Calculated properties

compound & system & theory & remark & result \\
\hline
2H-MoSe2 (P63/mmc) with Ti on 4.17% of the Mo sites (6.7×10²⁰ cm⁻³) & bulk layered crystal, periodic array of neutral dopants, at the undoped r2SCAN+rVV10 lattice, no spin-orbit coupling & r²SCAN on r²SCAN+rVV10 geometries & not checked against measurements; the sampled k-points may miss some valleys & Fermi level below the valence band edge (undoped host with as many holes in jellium) 0.399 eV \\
ZnSe (F-43m) with Na on 1.56% of the Zn sites (3.4×10²⁰ cm⁻³) & periodic array of neutral dopants, at the undoped r2SCAN lattice, no spin-orbit coupling & r²SCAN & not checked against measurements & Fermi level below the valence band edge (undoped host with as many holes in jellium) 0.091 eV \\
F-43m AlP containing 3.8×10²⁰ cm⁻³ of Be_Al defects (1.56% of Al sites) & periodically repeated neutral dopants, lattice constants fixed at the undoped r2SCAN values, no SOC & LAK on r²SCAN geometries & not checked against measurements & Fermi level below the valence band edge 0.079 eV; Fermi level below the conduction band edge 2.451 eV \\
F-43m GaP containing 7.7×10²⁰ cm⁻³ of Cd_Ga defects (3.12% of Ga sites) & periodically repeated neutral dopants, lattice constants fixed at the undoped r2SCAN values, no SOC & r²SCAN & not checked against measurements & Fermi level below the valence band edge 0.196 eV; Fermi level below the conduction band edge 1.981 eV \\
F-43m AlP containing 7.6×10²⁰ cm⁻³ of Be_Al defects (3.12% of Al sites) & periodically repeated neutral dopants, lattice constants fixed at the undoped r2SCAN values, no SOC & TASK on r²SCAN geometries & not checked against measurements & Fermi level below the valence band edge 0.129 eV; Fermi level below the conduction band edge 2.597 eV \\
SiGe (F-43m) with Zn on 6.25% of the Ge sites (1.5×10²¹ cm⁻³) & ordered alloy, periodic array of neutral dopants, at the undoped r2SCAN lattice, no spin-orbit coupling & TASK on r²SCAN geometries & not checked against measurements & Fermi level below the valence band edge (undoped host with as many holes in jellium) 0.739 eV \\
AlSb (F-43m) with Ge on 1.56% of the Sb sites (2.7×10²⁰ cm⁻³) & periodic array of neutral dopants, at the undoped r2SCAN+rVV10 lattice, no spin-orbit coupling & TASK on r²SCAN geometries & not checked against measurements & Fermi level below the valence band edge 0.113 eV; Fermi level below the conduction band edge 2.168 eV \\
heavily silicon-doped AlAs (F-43m, 1.4×10²¹ dopant atoms/cm³ on 6.25% of the arsenic sites) & periodically repeated neutral dopants, lattice constants fixed at the undoped r2SCAN values, no SOC & LAK on r²SCAN geometries & not checked against measurements & Fermi level below the valence band edge (undoped host with as many holes in jellium) 0.230 eV \\
F-43m GaSb containing 5.5×10²⁰ cm⁻³ of Mg_Ga defects (3.12% of Ga sites) & non-SOC calculation, ordered array of charge-neutral dopants, undoped r2SCAN+rVV10 cell parameters & LAK on r²SCAN geometries & not checked against measurements & Fermi level below the valence band edge 0.243 eV; Fermi level below the conduction band edge 1.016 eV \\
BAs (F-43m) with C on 1.56% of the As sites (5.7×10²⁰ cm⁻³) & periodic array of neutral dopants, at the undoped r2SCAN lattice, no spin-orbit coupling & r²SCAN & not checked against measurements & Fermi level below the valence band edge (undoped host with as many holes in jellium) 0.252 eV \\
heavily Mg-doped GaAlAs2 (P-4m2) with 6.25% substitution on the Al sublattice (6.8×10²⁰ cm⁻³) & ordered alloy, periodically repeated neutral dopants, lattice constants fixed at the undoped r2SCAN values, no SOC & r²SCAN & not checked against measurements & Fermi level below the valence band edge 0.174 eV; Fermi level below the conduction band edge 1.595 eV \\
F-43m GaSb containing 2.7×10²⁰ cm⁻³ of C_Sb defects (1.56% of Sb sites) & non-SOC calculation, ordered array of charge-neutral dopants, undoped r2SCAN+rVV10 cell parameters & TASK on r²SCAN geometries & not checked against measurements & Fermi level below the valence band edge (undoped host with as many holes in rigid bands) 0.175 eV; density of states at the Fermi level (undoped host with as many holes in rigid bands) 2.5e+21 per eV per cm³ \\
InSb (F-43m) with C on 3.12% of the Sb sites (4.5×10²⁰ cm⁻³) & periodic array of neutral dopants, at the undoped r2SCAN+rVV10 lattice, no spin-orbit coupling & TASK on r²SCAN geometries & not checked against measurements & Fermi level below the valence band edge (undoped host with as many holes in rigid bands) 0.210 eV; density of states at the Fermi level (undoped host with as many holes in rigid bands) 3.4e+21 per eV per cm³ \\
heavily zinc-doped AlAs (F-43m, 1.4×10²¹ dopant atoms/cm³ on 6.25% of the aluminum sites) & periodically repeated neutral dopants, lattice constants fixed at the undoped r2SCAN values, no SOC & r²SCAN & not checked against measurements & Fermi level below the valence band edge (undoped host with as many holes in jellium) 0.227 eV \\
Ge (Fd-3m) with V on 0.781% of the Ge sites (3.4×10²⁰ cm⁻³) & periodic array of neutral dopants, at the undoped r2SCAN lattice, no spin-orbit coupling, conduction band edge taken at L & LAK on r²SCAN geometries & not checked against measurements & Fermi level below the valence band edge (undoped host with as many holes in jellium) 0.208 eV \\
heavily magnesium-doped GaP (F-43m, 1.5×10²¹ dopant atoms/cm³ on 6.25% of the gallium sites) & periodically repeated neutral dopants, lattice constants fixed at the undoped r2SCAN values, no SOC & TASK on r²SCAN geometries & not checked against measurements & Fermi level below the valence band edge (undoped host with as many holes in rigid bands) 0.356 eV; density of states at the Fermi level (undoped host with as many holes in rigid bands) 6.9e+21 per eV per cm³ \\